Calculations on the point defect Si_{O} in m-zirconium(IV) oxide (on the 4e site with 3 Zr + 1 O neighbours at a mean 2.21 Å) with r²SCAN with HSE06 band edges (remark: an unsure finite-size correction) yield a zero-phonon energy for electron capture at a centre of charge +5 of 2.82 eV, a relaxation energy for electron capture in charge state +5 of 1.39 eV and an emission FWHM at 300 K for electron capture in charge state +5 of 0.68 eV.
Calculations on the point defect Re_{Si} in beta-trisilicon tetranitride with DD-RSH-CAM yield a ZPL energy for hole capture by the -1 charge state of 4.12 eV, a reorganisation energy λ for hole capture by a centre of charge -1 of 0.67 eV, an average vibrational quantum for hole capture by a center of charge -1 of 100 meV, a Huang–Rhys factor (lower bound) for hole capture in the -1 charge state of 6.6, a classical activation energy for non-radiative capture of a hole by the defect with charge -1 of 4.49 eV and an Eem (radiative h⁺ capture, initial charge -1) of 3.46 eV.
With DD-RSH-CAM, we obtain for the point defect Ge_{C} in 3C-carborundum (F-43m) a zero-phonon energy for electron capture at a centre of charge +1 of 1.84 eV, a relaxation energy for electron capture in charge state +1 of 0.37 eV, a mean phonon energy Eph for capture of an electron by the +1 charge state of 84 meV, a lower-bound estimate of the Huang–Rhys parameter S for electron trapping in charge state +1 of 4.4, a classical CC-diagram barrier to nonradiative electron trapping by a defect of charge +1 of 1.46 eV and an emission maximum assuming radiative electron capture by a center of charge +1 of 1.47 eV.
Calculations on the point defect Ta_{Hf} in monoclinic hafnium(IV) oxide with DD-RSH-CAM (remark: this method missed its lab check on levels) yield a ZPL energy for hole capture by the 0 charge state of 5.21 eV, a reorganisation energy λ for hole capture by a centre of charge 0 of 0.95 eV, an average vibrational quantum for hole capture by a center of charge 0 of 82 meV, a Huang–Rhys factor (lower bound) for hole capture in the 0 charge state of 11.6, a classical activation energy for non-radiative capture of a hole by the defect with charge 0 of 4.79 eV and an Eem (radiative h⁺ capture, initial charge 0) of 4.26 eV.
With r²SCAN with HSE06 band edges, we obtain for Al on Zr's site in HfZrO4 (P21) (an ordered alloy) (remark: this method missed its lab check on levels) a zero-phonon energy for electron capture at a centre of charge 0 of 4.61 eV, a relaxation energy for electron capture in charge state 0 of 1.29 eV, a mean phonon energy Eph for capture of an electron by the 0 charge state of 54 meV, a lower-bound estimate of the Huang–Rhys parameter S for electron trapping in charge state 0 of 23.8, a classical CC-diagram barrier to nonradiative electron trapping by a defect of charge 0 of 2.14 eV and an emission FWHM at 300 K for electron capture in charge state 0 of 0.70 eV.